DFT results

| formula | system | theory | remark | E_f + E_m, diffusion ⊥ [010], stoichiometric, 300 °C [eV] |
|---|---|---|---|---|
| adsorbed Mo atom on the Si termination of C11b MoSi2(101) | unreconstructed surface, lowest-energy termination | RPBE | the same calculation in r2SCAN missed its lab check on pure metals' adatoms; a lower path may exist; this ideal face wouldn't be stable in equilibrium; may not be converged with the cell's size | 3.49 |